Simulation summary

SrBiFeSnO6 (R3)
functional: HSE06 hybrid DFT
remark: not the ground state
arithmetic mean of the Voigt and Reuss shear moduli: 69.52 GPa
polycrystalline Young's modulus (Hill): 179.0 GPa
elastic stiffness coefficient c11: 256.0 GPa
elastic stiffness coefficient c12: 125.5 GPa
elastic stiffness coefficient c13: 75.29 GPa
elastic stiffness coefficient c33: 215.9 GPa

TiZr8 (P6/mmm)
functional: MACE-MPA-0 (machine-learned potential)
arithmetic mean of the Voigt and Reuss shear moduli: 36.19 GPa
polycrystalline Young's modulus (Hill): 95.88 GPa
elastic stiffness coefficient c11: 151.9 GPa
elastic stiffness coefficient c12: 75.85 GPa
elastic stiffness coefficient c13: 53.85 GPa
elastic stiffness coefficient c33: 151.5 GPa

Y3Ni4As4 (Immm)
functional: PET-OMat-S (machine-learned potential)
arithmetic mean of the Voigt and Reuss shear moduli: 53.25 GPa
polycrystalline Young's modulus (Hill): 137.3 GPa
isotropic Poisson ratio (VRH): 0.289
speed of sound (longitudinal, polycrystalline): 5.067 km s⁻¹
S-wave velocity of the polycrystalline material: 2.761 km s⁻¹
ΘD (elastic): 354.4 K

PbCd4S3Se2 (C2/m)
functional: PET-OMAD-S (machine-learned potential)
arithmetic mean of the Voigt and Reuss shear moduli: 29.25 GPa
polycrystalline Young's modulus (Hill): 76.45 GPa
isotropic Poisson ratio (VRH): 0.307
speed of sound (longitudinal, polycrystalline): 3.898 km s⁻¹
S-wave velocity of the polycrystalline material: 2.058 km s⁻¹
ΘD (elastic): 244.8 K

KNa2AgO2 (I4/mmm)
functional: DFT (PBEsol)
arithmetic mean of the Voigt and Reuss shear moduli: 14.13 GPa
polycrystalline Young's modulus (Hill): 38.07 GPa
elastic stiffness coefficient c11: 71.25 GPa
elastic stiffness coefficient c12: 22.94 GPa
elastic stiffness coefficient c13: 26.03 GPa

Ti2SiMoC4 (C2/m)
functional: PET-OMat-S (machine-learned potential)
arithmetic mean of the Voigt and Reuss shear moduli: 153.6 GPa
polycrystalline Young's modulus (Hill): 385.6 GPa
isotropic Poisson ratio (VRH): 0.255
speed of sound (longitudinal, polycrystalline): 9.113 km s⁻¹
S-wave velocity of the polycrystalline material: 5.226 km s⁻¹
ΘD (elastic): 805.4 K

HfTiGe2O8 (C2/m), lattice fixed to that of HfSnGe2O8
functional: r2SCAN meta-GGA
arithmetic mean of the Voigt and Reuss shear moduli: 120.8 GPa
polycrystalline Young's modulus (Hill): 302.1 GPa
isotropic Poisson ratio (VRH): 0.250
speed of sound (longitudinal, polycrystalline): 7.530 km s⁻¹
S-wave velocity of the polycrystalline material: 4.348 km s⁻¹

Ti2Nb2C3 (R-3m)
functional: PET-OMat-S (machine-learned potential)
arithmetic mean of the Voigt and Reuss shear moduli: 91.26 GPa
polycrystalline Young's modulus (Hill): 239.0 GPa
elastic stiffness coefficient c11: 383.2 GPa
elastic stiffness coefficient c12: 126.6 GPa
elastic stiffness coefficient c13: 123.3 GPa
elastic stiffness coefficient c33: 366.2 GPa

CaNi2Pd2Al6 (Amm2)
functional: PET-OMat-S (machine-learned potential)
arithmetic mean of the Voigt and Reuss shear moduli: 42.03 GPa
polycrystalline Young's modulus (Hill): 111.6 GPa
isotropic Poisson ratio (VRH): 0.327
speed of sound (longitudinal, polycrystalline): 5.701 km s⁻¹
S-wave velocity of the polycrystalline material: 2.889 km s⁻¹
ΘD (elastic): 383.0 K

RbBaRhF6 (F-43m)
functional: DFT (PBEsol)
arithmetic mean of the Voigt and Reuss shear moduli: 19.05 GPa
polycrystalline Young's modulus (Hill): 49.45 GPa
elastic stiffness coefficient c11: 70.75 GPa
elastic stiffness coefficient c12: 25.78 GPa
elastic stiffness coefficient c44: 17.06 GPa

HgMg4Se2Te3 (R3m)
functional: MACE-MPA-0+D3(BJ) (machine-learned potential)
arithmetic mean of the Voigt and Reuss shear moduli: 12.90 GPa
polycrystalline Young's modulus (Hill): 35.30 GPa
elastic stiffness coefficient c11: 67.39 GPa
elastic stiffness coefficient c12: 36.46 GPa
elastic stiffness coefficient c13: 30.77 GPa
elastic stiffness coefficient c33: 71.97 GPa

Nb2WO8 (Cm)
functional: PET-OMat-S (machine-learned potential)
arithmetic mean of the Voigt and Reuss shear moduli: 50.22 GPa
polycrystalline Young's modulus (Hill): 134.7 GPa
isotropic Poisson ratio (VRH): 0.341
speed of sound (longitudinal, polycrystalline): 6.366 km s⁻¹
S-wave velocity of the polycrystalline material: 3.130 km s⁻¹
ΘD (elastic): 427.6 K

PdAu5Cu4 (Cmmm)
functional: PET-OMat-S (machine-learned potential)
arithmetic mean of the Voigt and Reuss shear moduli: 31.92 GPa
polycrystalline Young's modulus (Hill): 89.04 GPa
isotropic Poisson ratio (VRH): 0.395
speed of sound (longitudinal, polycrystalline): 3.537 km s⁻¹
S-wave velocity of the polycrystalline material: 1.475 km s⁻¹
ΘD (elastic): 200.4 K

SrRhGaO6 (P312)
functional: PET-OMat-S (machine-learned potential)
arithmetic mean of the Voigt and Reuss shear moduli: 32.33 GPa
polycrystalline Young's modulus (Hill): 85.67 GPa
elastic stiffness coefficient c11: 167.2 GPa
elastic stiffness coefficient c12: 92.39 GPa
elastic stiffness coefficient c13: 46.21 GPa
elastic stiffness coefficient c33: 89.93 GPa

Ba2Ru3O8 (C2/m)
functional: MACE-MPA-0 (machine-learned potential)
arithmetic mean of the Voigt and Reuss shear moduli: 26.01 GPa
polycrystalline Young's modulus (Hill): 71.88 GPa
isotropic Poisson ratio (VRH): 0.382
speed of sound (longitudinal, polycrystalline): 4.827 km s⁻¹
S-wave velocity of the polycrystalline material: 2.110 km s⁻¹
ΘD (elastic): 284.9 K

InMn4NiSe8 (F-43m)
functional: PET-OMat-S (machine-learned potential)
arithmetic mean of the Voigt and Reuss shear moduli: 20.92 GPa
polycrystalline Young's modulus (Hill): 56.04 GPa
elastic stiffness coefficient c11: 78.53 GPa
elastic stiffness coefficient c12: 47.92 GPa
elastic stiffness coefficient c44: 25.80 GPa
isotropic Poisson ratio (VRH): 0.339

Co4NiCu5 (P3m1)
functional: MACE-MPA-0 (machine-learned potential)
arithmetic mean of the Voigt and Reuss shear moduli: 62.33 GPa
polycrystalline Young's modulus (Hill): 165.3 GPa
elastic stiffness coefficient c11: 263.2 GPa
elastic stiffness coefficient c12: 143.3 GPa
elastic stiffness coefficient c13: 82.74 GPa
elastic stiffness coefficient c33: 286.0 GPa

lead selenide (PbSe) (I4/mmm)
functional: r2SCAN+rVV10
arithmetic mean of the Voigt and Reuss shear moduli: 30.14 GPa
polycrystalline Young's modulus (Hill): 76.27 GPa
isotropic Poisson ratio (VRH): 0.265
measured: PbSe (Fm-3m): Young's modulus = 64.3 GPa (polycrystal, resonant ultrasound spectroscopy), Poisson's ratio = 0.29 (300 K, from measured sound speeds, ultrasonic pulse-echo); PbSe (clausthalite, Fm-3m): shear modulus = 25.9 GPa

AlGaN2 (P-3m1)
functional: optPBE-vdW
arithmetic mean of the Voigt and Reuss shear moduli: 171.0 GPa
polycrystalline Young's modulus (Hill): 411.0 GPa
elastic stiffness coefficient c11: 512.1 GPa
elastic stiffness coefficient c12: 114.8 GPa
elastic stiffness coefficient c13: 62.67 GPa

cadmium indium selenide (CdIn2Se4) (P-42m)
functional: DFT (PBEsol)
arithmetic mean of the Voigt and Reuss shear moduli: 16.33 GPa
polycrystalline Young's modulus (Hill): 41.98 GPa
elastic stiffness coefficient c11: 47.91 GPa
elastic stiffness coefficient c12: 31.91 GPa
elastic stiffness coefficient c13: 24.19 GPa

ZrTi4S10 (P-3m1)
functional: rVV10
arithmetic mean of the Voigt and Reuss shear moduli: 27.01 GPa
polycrystalline Young's modulus (Hill): 66.53 GPa
elastic stiffness coefficient c11: 137.0 GPa
elastic stiffness coefficient c12: 30.20 GPa
elastic stiffness coefficient c13: 12.21 GPa
elastic stiffness coefficient c33: 45.75 GPa

K2PbBr4 (C2/m)
functional: PET-MAD-S 1.6 (machine-learned potential)
arithmetic mean of the Voigt and Reuss shear moduli: 7.89 GPa
polycrystalline Young's modulus (Hill): 20.14 GPa
isotropic Poisson ratio (VRH): 0.276
speed of sound (longitudinal, polycrystalline): 2.542 km s⁻¹
S-wave velocity of the polycrystalline material: 1.413 km s⁻¹
ΘD (elastic): 141.5 K

barium aluminum niobate (Ba2AlNbO6) (Fm-3m)
functional: SevenNet-0+D3(BJ) (machine-learned potential)
arithmetic mean of the Voigt and Reuss shear moduli: 86.62 GPa
polycrystalline Young's modulus (Hill): 219.6 GPa
isotropic Poisson ratio (VRH): 0.268
speed of sound (longitudinal, polycrystalline): 6.578 km s⁻¹
S-wave velocity of the polycrystalline material: 3.705 km s⁻¹
ΘD (elastic): 523.1 K

MgLaNi2Sb2 (P-3m1)
functional: PET-OMat-S (machine-learned potential)
arithmetic mean of the Voigt and Reuss shear moduli: 39.15 GPa
polycrystalline Young's modulus (Hill): 101.9 GPa
elastic stiffness coefficient c11: 163.3 GPa
elastic stiffness coefficient c12: 66.95 GPa
elastic stiffness coefficient c13: 50.58 GPa
elastic stiffness coefficient c33: 119.4 GPa